DFT results

As measured, ZnTiO3 (R-3) has a band gap of 3.06 eV. Calculations on LiNbO3-type zinc metatitanate with TASK yield a calculated electronic band gap of 3.7 eV. Experiment gives Fe3Al0.5Si0.5 (alloy) a saturation moment per atom of 1.38 μB (10 K, spontaneous magnetisation, vibrating sample magnetometer). With DFT (PBEsol), we obtain for hexagonal Fe6AlSi (P-6m2) a net magnetic moment μ of 1.5 Bohr magnetons per atom. With DFT (PBEsol), we obtain for monoclinic PdPt5 (C2/m) an average DOS within approximately ±0.2 eV of the Fermi level of 1.768 states/eV per atom. With MACE-MPA-0 (machine-learned potential), we obtain for cubic LaYMn2Al6 (Fm-3m) a volume per atom of 19 Å^3/atom. Calculations on orthorhombic TaVAl6 (Cmmm) (-1% biaxial strain in the (010) plane) with PET-OMat-S (machine-learned potential) yield a strain energy of 2.958 meV atom⁻¹ and a mean in-plane stress σ∥ (positive = tensile) of -3.179 GPa. Calculations on K2TeF2Cl4 (I4/mmm) with hybrid DFT (HSE06) yield a volume per atom of 27 Å^3/atom. With PBEsol+DMFT, we obtain for Mn2Fe2Pt3 (Imm2) a calculated electronic band gap of 0.0 eV. With PBEsol+D3, we obtain for C22H32S4 (P-1) an electron effective mass m* of 3.28 m_0. With rev-vdW-DF2, we obtain for GeAs4STe6 (P-3m1) (+1.5% biaxial strain in the (0001) plane) a volume per atom of 27 Å^3/atom. As measured, Fe3C (cementite, Pnma) has a saturation moment per atom of 1.2 μB (291 K, average per Fe atom at 18 C). With OFR2, we obtain for rhombohedral iron carbide (R-3c) (spins parallel) a net magnetic moment μ of 1.5 Bohr magnetons per atom. Calculations on orthorhombic La4CoBiSb (Amm2) (+3% uniaxial strain along [100]) with PBEsol+DMFT yield a maximum PM-phase persistent d-shell moment of 0.080 μ_B, a maximum equal-time d-shell moment of 1.392 μ_B and a ratio of the quasiparticle effective mass to the band mass of 1.034. With r2SCAN-L, we obtain for rhombohedral Hf3Mo2C2N3 (R3m) (at 2.5 GPa) an average DOS within approximately ±0.2 eV of the Fermi level of 0.361 states/eV per atom. With r2SCAN+D3(BJ), we obtain for Ti2HfS4Se2 (Cm) (at 2 GPa) a distance from hafnium to the furthest atom in its first coordination sphere of 2.637 Å and a relative volume change of -4.767 %. With DFT (r2SCAN), we obtain for monoclinic CuAs3O8 (C2/m) a volume per atom of 13 Å^3/atom. Calculations on tetragonal ZnTaNi2 (P4/mmm) with mBEEF yield a volume per atom of 13 Å^3/atom. In the lab, WTe2 (Pmn21) shows a formation enthalpy of -38 kJ/mol (single crystal, 298.15 K, fluorine combustion calorimetry). Calculations on hexagonal tungsten ditelluride (P63mc) with DFT-LDA (remark: doubtful: it includes the strain energy of another functional's geometry) yield an E_form of 0.1 eV/atom. With DFT (r2SCAN), we obtain for Ca2PdAu3In2 (P3m1) a cell length a of 4.693 Å, a cell length c of 9.143 Å, a D_calc of 9.591 g cm⁻³ and a mean nearest-neighbor separation of 2.871 Å. With hybrid DFT (HSE06), we obtain for Pt2Al3 (P63/mmc) (at 9 GPa) a calculated electronic band gap of 0.0 eV. With DFT-LDA, we obtain for tetragonal PbGe3 (P-4m2) a volume per atom of 26 Å^3/atom. Calculations on cubic TlHgF3 (Pm-3m) with DD-PBE0 yield an energy at which optical absorption first reaches 10 per micrometre of 6.132 eV, a reflectance at 589 nm of 7.158 %, an index of refraction at 589 nm of 1.731, a 589 nm extinction coefficient of 0.000, an index of refraction at 193 nm of 2.798 and a 193 nm extinction coefficient of 0.897. With PBEsol+DMFT, we obtain for orthorhombic TiGe (Cmmm) (on the lattice of TiSi) a calculated electronic band gap of 0.0 eV. Calculations on trigonal Co4Pd3Ni3 (P3m1) (+2% uniaxial strain along [11-20], other dimensions held) with EAM (force field) yield a strain energy of 3.562 meV atom⁻¹ and a uniaxial stress (tension positive) of 4.449 GPa. With DFT (r2SCAN), we obtain for KAg3ZnC6N6 (P312) (remark: doubtful: it relaxed to a cell whose proportions differ from the given one's by over 8%) a directional harmonic mean hole mass ⟨1/mh*⟩⁻¹ of 0.847 m_0. Calculations on orthorhombic ordered Li0.5Na0.5BiTe2 (Cmmm) with DFT-LDA yield an average DOS within approximately ±0.4 eV of the Fermi level of 0.503 states/eV per atom. Calculations on monoclinic C12H8O2S (C2/c) (at 1.5 GPa) with SCC-DFTB+LJ (tight binding) (remark: doubtful) yield a directional harmonic mean hole mass ⟨1/mh*⟩⁻¹ of 7.840 m_0. Calculations on monoclinic TaPCl (Cm) (+2% biaxial strain in the (001) plane) with DFT-LDA yield an average DOS within approximately ±0.2 eV of the Fermi level of 0.279 states/eV per atom. With optPBE-vdW, we obtain for tetragonal TiZnPt10P2 (I4/mmm) an E_form of -0.5 eV/atom. Calculations on orthorhombic Au2CuAlTe4 (Aem2) with DFT (r2SCAN) yield a volume per atom of 29 Å^3/atom. Calculations on rhombohedral Co2Pt5Ge3Si5 (R3m) with DFT (PBEsol) yield an average DOS within approximately ±0.4 eV of the Fermi level of 0.548 states/eV per atom. With PET-OMat-S (machine-learned potential), we obtain for orthorhombic ScPd2Sb (Immm) a B0 of 115 GPa. With TM, we obtain for YCr2AlO6 (R3) (R3 order with 62% unlike pairs) (remark: not the ground state; doubtful: it includes the strain energy of another functional's geometry) a total energy with respect to the R3 configuration with 100% unlike-atom pairs of -0.723 meV atom⁻¹. With HSE03, we obtain for Sr2La2ZnW2O12 (R-3) (on the lattice of Ba2La2ZnW2O12) a calculated electronic band gap of 4.4 eV.